[r²SCAN+rVV10] Ag2GeSe2S (space group Cmc2_1): shortest Ge–S bond length = 2.29 Å, shortest Ge–Se bond length = 2.31 Å, shortest Ag–S bond length = 2.53 Å
[r²SCAN+rVV10] PS2 (space group C2) (remark: without LO-TO splitting): highest-frequency Γ mode without LO–TO splitting = 499 cm-1
[r2SCAN] colquiriite-type LiCaGaF6: F c-axis RMS displacement at 298 K = 0.117 Å, root-mean-square displacement of fluorine perpendicular to the c axis at 298 K = 0.109 Å
[HSE06 + spin-orbit coupling] Ag2CdSiO4 (space group I-4), negative charge carriers (e⁻): thermopower S with 1e+18 carriers/cm³ at 600 K = -449 μV/K, thermopower S with 1e+19 carriers/cm³ at 600 K = -255 μV/K, thermopower S with 1e+20 carriers/cm³ at 600 K = -95 μV/K
[r2SCAN] K2AlF5 (space group P4/mmm): vibrational Helmholtz free energy at 50 K = 51 meV atom⁻¹, vibrational Helmholtz free energy at 100 K = 48 meV atom⁻¹, vibrational Helmholtz free energy at 200 K = 34 meV atom⁻¹, vibrational Helmholtz free energy at 298 K = 11 meV atom⁻¹, vibrational Helmholtz free energy at 600 K = -98 meV atom⁻¹, vibrational Helmholtz free energy at 1000 K = -300 meV atom⁻¹
[HSE06 + spin-orbit coupling] Y2Cl3 (space group C2/m), p-type carriers (remark: The holes are so heavy that they may hop rather than move in bands, which the calculation assumes): thermopower S with 1e+18 carriers/cm³ at 300 K = 737 μV/K, thermopower S with 1e+19 carriers/cm³ at 300 K = 539 μV/K, thermopower S with 1e+20 carriers/cm³ at 300 K = 341 μV/K, thermopower S with 1e+21 carriers/cm³ at 300 K = 146 μV/K
[r²SCAN+rVV10] Ba2H2Se (space group P-3m1): vibrational Helmholtz free energy at 50 K = 60 meV atom⁻¹, vibrational Helmholtz free energy at 100 K = 56 meV atom⁻¹, vibrational Helmholtz free energy at 200 K = 37 meV atom⁻¹, vibrational Helmholtz free energy at 298 K = 11 meV atom⁻¹, vibrational Helmholtz free energy at 600 K = -107 meV atom⁻¹, vibrational Helmholtz free energy at 1000 K = -318 meV atom⁻¹
[r²SCAN+rVV10] Ba2Mn2Bi2O (space group P6_3/mmc): one-dimensional rms displacement of Ba atoms at 0 K = 0.040 Å, one-dimensional rms displacement of Mn atoms at 0 K = 0.047 Å, one-dimensional rms displacement of Bi atoms at 0 K = 0.036 Å, one-dimensional rms displacement of O atoms at 0 K = 0.063 Å